Computed values

cubic barium zirconium oxide by GW (G0W0@PBE) → theoretical smallest valence-to-conduction band gap at the same k-point 4.874 eV [experimental value: smallest direct gap = 5.3 eV (cubic perovskite, Γ-Γ)]